First-principles data

removal of OH from gaseous CrO(OH) to leave CrO
functional: PBE0-D3(BJ)//ωB97X-D3(BJ)
remark: not checked against measurements
bond dissociation energy at 0 K: 4.38 eV

removal of H$_2$O from gaseous BCl$_3$(OH$_2$) to leave BCl$_3$
functional: B2GP-PLYP-D3(BJ)//ωB97X-D3(BJ)
remark: not checked against measurements
bond dissociation energy at 0 K: 0.17 eV

removal of SiCl$_3$ from gaseous Ga(SiCl$_3$)Cl$_2$ to leave GaCl$_2$
functional: r2SCAN-D4//ωB97X-D3(BJ)
remark: not checked against measurements
bond dissociation energy at 0 K: 2.65 eV

gas-phase dissociation WF6(SMe2) → WF6 + Me2S
functional: B2GP-PLYP-D3(BJ)//ωB97X-D3(BJ)
remark: not checked against measurements
bond dissociation energy at 0 K: 0.19 eV

gas-phase dissociation SnH2(thf) → SnH2 + THF, thf: tetrahydrofuran
functional: CCSD(T)//ωB97X-D3(BJ)
remark: not checked against measurements
bond dissociation energy at 0 K: 0.74 eV

gas-phase dissociation Ni(OH)(acac) → Ni(acac) + OH, acac: acetylacetonato
functional: PBE0-D3(BJ)//ωB97X-D3(BJ)
remark: not checked against measurements
bond dissociation energy at 0 K: 3.52 eV

gas-phase dissociation Zr(vinyl)Cl3 → ZrCl3 + C2H3
functional: ωB97M-V//ωB97X-D3(BJ)
remark: not checked against measurements
bond dissociation energy at 0 K: 3.39 eV

gas-phase dissociation TaF5(NCMe) → TaF5 + MeCN, NCMe: acetonitrile
functional: PBE0-D3(BJ)//ωB97X-D3(BJ)
remark: not checked against measurements
bond dissociation energy at 0 K: 0.94 eV

gas-phase SiHFBr fragmenting into SiHBr and atomic fluorine
functional: B2GP-PLYP-D3(BJ)//ωB97X-D3(BJ)
remark: not checked against measurements
bond dissociation energy at 0 K: 5.11 eV

the gas-phase dissociation Mo(CO)2(PH3) → Mo(CO)(PH3) + CO
functional: r2SCAN-D4//ωB97X-D3(BJ)
remark: not checked against measurements; a ground state's spin is unsure
bond dissociation energy at 0 K: 2.79 eV

gas-phase RhOI fragmenting into RhO and atomic iodine
functional: B2GP-PLYP-D3(BJ)//ωB97X-D3(BJ)
remark: not checked against measurements
bond dissociation energy at 0 K: 2.41 eV

the gas-phase dissociation VCl3(SMe) → VCl3 + SMe
functional: B2GP-PLYP-D3(BJ)//ωB97X-D3(BJ)
remark: not checked against measurements
bond dissociation energy at 0 K: 2.71 eV

removal of NH$_2$ from gaseous BH(NH$_2$) to leave BH
functional: r2SCAN-D4//ωB97X-D3(BJ)
remark: not checked against measurements
bond dissociation energy at 0 K: 5.41 eV

gas-phase dissociation SnMe3(Me-amd) → SnMe2(Me-amd) + CH3, Me-amd: N,N'-dimethylacetamidinato
functional: B2GP-PLYP-D3(BJ)//ωB97X-D3(BJ)
remark: not checked against measurements
bond dissociation energy at 0 K: 2.84 eV

gas-phase dissociation GaMe2(GeH3) → GaMe(GeH3) + CH3
functional: ωB97M-V//ωB97X-D3(BJ)
remark: not checked against measurements
bond dissociation energy at 0 K: 3.14 eV

removal of CO from gaseous GaF$_3$(CO) to leave GaF$_3$
functional: PBE0-D3(BJ)//ωB97X-D3(BJ)
remark: not checked against measurements
bond dissociation energy at 0 K: 0.52 eV